Computed values

r²SCAN gives monoclinic Hf2TiNi4As4 in No. 6 a states at Fermi level with spin-orbit coupling of 0.19 per eV per atom.
r²SCAN gives NiPdAuIn in Pmmm a states at Fermi level with spin-orbit coupling of 0.22 per eV per atom.
r²SCAN predicts that tetragonal CuAu6Ge in No. 139 has a states at Fermi level with spin-orbit coupling of 0.29 per eV per atom.
r²SCAN predicts that cubic IrZn7 in No. 225 has a states at Fermi level with spin-orbit coupling of 0.32 per eV per atom and a cohesive energy with spin-orbit coupling of 2.20 eV/atom.
r²SCAN gives tetragonal Ca5AuSi2 in No. 140 a states at Fermi level with spin-orbit coupling of 0.52 per eV per atom.
r2SCAN+rVV10 gives tetragonal Ca8SbAs5 in No. 82 a states at Fermi level with spin-orbit coupling of 0.62 per eV per atom.
r²SCAN gives cubic ZrTaRu2 in No. 225 a states at Fermi level with spin-orbit coupling of 0.73 per eV per atom and a cohesive energy with spin-orbit coupling of 6.85 eV/atom.
r²SCAN gives tetragonal La2RhPt3Zn4 in No. 115 a states at Fermi level with spin-orbit coupling of 0.46 per eV per atom and a cohesive energy with spin-orbit coupling of 4.24 eV/atom.
r²SCAN gives orthorhombic W5CrIr6 in No. 71 a states at Fermi level with spin-orbit coupling of 0.47 per eV per atom and a cohesive energy with spin-orbit coupling of 6.91 eV/atom.
r²SCAN predicts that monoclinic AsTeO5 in No. 15 has a states at Fermi level with spin-orbit coupling of 0.06 per eV per atom.
r²SCAN gives Ca2Pd6Sn in P-3m1 a states at Fermi level with spin-orbit coupling of 0.33 per eV per atom.
r²SCAN gives monoclinic WCo2Ni6 in No. 12 a states at Fermi level with spin-orbit coupling of 0.97 per eV per atom and a cohesive energy with spin-orbit coupling of 4.86 eV/atom.
r²SCAN predicts that Tb2Pd2Sn in P4/mbm has a states at Fermi level with spin-orbit coupling of 0.51 per eV per atom.
r²SCAN gives orthorhombic LaCo2SnN in No. 63 a states at Fermi level with spin-orbit coupling of 0.40 per eV per atom.
r²SCAN predicts that Au5Zn3 in P4/mmm has a states at Fermi level with spin-orbit coupling of 0.23 per eV per atom.
r²SCAN predicts that tetragonal NiRhPt2 in No. 139 has a states at Fermi level with spin-orbit coupling of 1.19 per eV per atom and a cohesive energy with spin-orbit coupling of 5.10 eV/atom.
r2SCAN+rVV10 predicts that Cu3GeTe4 in Pmn21 has a states at Fermi level with spin-orbit coupling of 0.34 per eV per atom.
r²SCAN predicts that orthorhombic La2CePt3Sn3 in No. 38 has a states at Fermi level with spin-orbit coupling of 0.30 per eV per atom.
r²SCAN gives rhombohedral Sr2Pd3Pt in No. 166 a states at Fermi level with spin-orbit coupling of 0.50 per eV per atom.
r2SCAN+rVV10 predicts that monoclinic Ag3Bi8S13 in No. 12 has a states at Fermi level with spin-orbit coupling of 0.12 per eV per atom.
r²SCAN predicts that Ir2Pt3 in R-3m has a states at Fermi level with spin-orbit coupling of 1.24 per eV per atom and a cohesive energy with spin-orbit coupling of 5.63 eV/atom.
r²SCAN gives cubic CuNi2Te4 in No. 227 a states at Fermi level with spin-orbit coupling of 0.49 per eV per atom.
r²SCAN predicts that triclinic Yb4(AsO2)2(AsO3)(AsO4) in No. 1 has a states at Fermi level with spin-orbit coupling of 0.71 per eV per atom.
r²SCAN gives tetragonal CaIrPtGa2 in No. 129 a states at Fermi level with spin-orbit coupling of 0.37 per eV per atom.